First-principles data

compound & system & functional & result \\
\hline
(100) MoSi2-type PdZr$_2$ surface & 6.6 Å thick layer & DFT-PBEsol & mean distance to the nearest neighbour 2.733 Å; distance between the film's outermost nuclei 4.857 Å; shortest distance between two atoms 2.712 Å \\
hexagonal close-packed Zr & $\mathrm{H_{i}}$ (q = 0) center, 36-atom cell, μ$_i$ = μ$_i$(pure element) & DFT-PBEsol & formation energy -0.59 eV \\